layered hexagonal Al0.75Sc0.25N doped with 16.7 cat% Y, held flat (in-plane lattice fixed to that of wurtzite (0001) at 0% biaxial strain, one Al28Sc12Y8N48 special quasirandom structure) was studied in PBEsol (remark: not checked against measurements), where its ΔE vs. wurtzite film equals 191.9 meV per formula unit.

layered hexagonal AlN doped with 4.17 cat% B, held flat (in-plane lattice fixed to that of wurtzite (0001) at +1% biaxial strain, one Al46B2N48 special quasirandom structure) was studied in HSE06 on r²SCAN+rVV10 geometries (remark: not checked against measurements), where its ΔE vs. wurtzite film equals 355.1 meV per formula unit.